- Cu3MnO4 (Cc): r2SCAN+U magnetic moment 0.00 μB per atom
- Zn2MgO3 (Cc): r²SCAN magnetic moment 0.00 μB per atom
- GaNiO3 (Pna21): r2SCAN+U magnetic moment 0.20 μB per atom
- BaFe3AsO7 (R-3m): r2SCAN+U magnetic moment 0.00 μB per atom
- Ba2Ge2Bi (Pmc21): r²SCAN magnetic moment 0.00 μB per atom
- Cu2SnO5 (P2): r2SCAN+rVV10 magnetic moment 0.00 μB per atom
- TiNiSi (P-62m): r²SCAN (remark: the magnetic order is undecided) magnetic moment 0.05 μB per atom
- Ga3Cr2Si (Cmmm): r²SCAN magnetic moment 0.00 μB per atom
- HfV2Co (P3m1): r²SCAN magnetic moment 0.00 μB per atom
- BiRhV (F-43m): r2SCAN+rVV10 magnetic moment 0.00 μB per atom
- Cr2AgNa2O8 (P-1): HSE06 magnetic moment 0.00 μB per atom
- Nb2SiO7 (P-1): r2SCAN+rVV10 magnetic moment 0.00 μB per atom
- thorium nitride iodide (Pnma): vdW-DF-cx magnetic moment 0.00 μB per atom
- Au2RuMoO6 (Cmmm): r²SCAN magnetic moment 0.00 μB per atom
- InBiTe3 (R-3m): r2SCAN+rVV10 magnetic moment 0.00 μB per atom
- PdFe2Sb6 (P21): r2SCAN+rVV10 magnetic moment 0.00 μB per atom